B1 Cu3 S3 (Pnma)
functional: r²SCAN+rVV10
magnetic moment: 0.00 μB per atom

Pb5La2S8 (C2/m)
functional: r²SCAN+rVV10
volume: 27.6 Å³/atom

As$_5$Cd$_6$Cl$_5$Si$_2$ (C2)
functional: r²SCAN+rVV10
bulk modulus B$_0$: 41 GPa

N$_3$Ra$_5$ (R$\bar{3}$m)
functional: r²SCAN+rVV10
volume: 34.0 Å³/atom

(001) NbP$_2$S$_8$ surface (Cmce)
functional: r²SCAN+rVV10
semilocal EA: 4.06 eV
semilocal ionisation potential IP = E$_{vac}$ − E$_V$: 5.61 eV

(0001) BaGe$_3$ surface (P6$_3$/mmc)
functional: r²SCAN+rVV10
work function: 3.27 eV

Ag$_4$O$_{12}$Sn$_3$Zn$_4$ (R3m), pair: Sn Zn
functional: a learned potential
lowest two-atom swap energy from a machine-learned potential (MLIP-relaxed cells, no DFT relaxation): 1.90 eV
energy above the parent crystal of the most favorable other chemical ordering, from a machine-learning interatomic potential in cells optimized by it and not by DFT (smallest cells, or any if clearly below the parent): 131 meV atom⁻¹

ordered Mg$_{0.25}$Zn$_{0.75}$Te (P$\bar{4}$3m), H interstitial (H$_{i}$)
functional: the study of a defect (r²SCAN+rVV10, against HSE06's band edges)
defect formation energy at mid-gap under the most favorable growth conditions: 2.01 eV